Simulation summary

With r2SCAN+U, we obtain for orthorhombic Co2 F2 O3 Te1 (Pnma) a density of 5.47 g/cm³ and an energy above competing phases of -21 meV/atom.
With r2SCAN+U+rVV10, we obtain for CrTcOF5·4H2O (P21) a density of 3.22 g/cm³ and an energy above competing phases of 24 meV/atom.
With DFT (r2SCAN), we obtain for monoclinic Ni2 O15 Ta8 (C2/c) a density of 10.75 g/cm³, an energy above competing phases of 288 meV/atom and a cohesive energy of 6.98 eV/atom.
Calculations on monoclinic Ga4 Ni3 Sr3 (C2/m) with DFT (r2SCAN) yield a density of 5.34 g/cm³, an energy above competing phases of 186 meV/atom, a cohesive energy of 3.35 eV/atom and a states at Fermi level of 0.60 per eV per atom.
Calculations on orthorhombic lithium thiocyanate (Pnma) with r2SCAN+rVV10 yield a density of 1.85 g/cm³, an energy above competing phases of 118 meV/atom and a cohesive energy of 4.76 eV/atom.
Calculations on Ba4InSbO8 (Cmmm) with DFT (r2SCAN) yield a density of 6.53 g/cm³, an energy above competing phases of -55 meV/atom and a cohesive energy of 5.10 eV/atom.
With DFT (r2SCAN), we obtain for Ti2TcHg (P4/mmm) a density of 9.85 g/cm³, an energy above competing phases of -3 meV/atom, a cohesive energy of 4.39 eV/atom and a states at Fermi level of 0.74 per eV per atom.
With DFT (r2SCAN), we obtain for cubic Ga12 Ho4 Pd1 (Im-3m) a density of 8.58 g/cm³, an energy above competing phases of -14 meV/atom and a states at Fermi level of 0.18 per eV per atom.
With DFT (r2SCAN), we obtain for tetragonal Ca1 Ga6 Rh1 (P4/mmm) a density of 6.30 g/cm³, an energy above competing phases of 12 meV/atom, a cohesive energy of 3.54 eV/atom and a states at Fermi level of 0.29 per eV per atom.
Calculations on orthorhombic perovskite potassium calcium chloride with r2SCAN+rVV10 yield a density of 2.21 g/cm³, an energy above competing phases of -6 meV/atom and a cohesive energy of 4.04 eV/atom. In the lab, it shows a density of 2.155 g/cm³ (chlorocalcite, X-ray cell).
Calculations on Pd2S3 (Pmmn) with rev-vdW-DF2 yield a density of 4.95 g/cm³ and an energy above competing phases of 108 meV/atom.
With DFT (r2SCAN), we obtain for Ag2CuPS4 (I-4) a density of 4.57 g/cm³, an energy above competing phases of 7 meV/atom and a cohesive energy of 3.40 eV/atom.
Calculations on tetragonal K1 P1 Ru1 (P4/nmm) with r2SCAN+rVV10 yield a density of 3.50 g/cm³, an energy above competing phases of -51 meV/atom, a cohesive energy of 4.36 eV/atom and a states at Fermi level of 0.34 per eV per atom.
Calculations on orthorhombic Au1 Ni1 Sn1 (Pnma) with DFT (r2SCAN) yield a density of 11.79 g/cm³, an energy above competing phases of 6 meV/atom, a cohesive energy of 3.93 eV/atom and a states at Fermi level of 0.43 per eV per atom.
Calculations on O1-nickel dioxide (P-3m1) with r2SCAN+U+rVV10 yield a density of 5.21 g/cm³ and an energy above competing phases of 156 meV/atom.
With DFT (r2SCAN), we obtain for tetragonal In4 Li1 Tm3 (P4/mmm) a density of 8.57 g/cm³, an energy above competing phases of 11 meV/atom and a states at Fermi level of 0.40 per eV per atom.